formula; symmetry; theory; remark; mean nearest-neighbour distance [Å]; shortest O nearest-neighbour distance [Å]
WO3; Cmcm; GGA-PBE; doubtful; 1.823; 1.794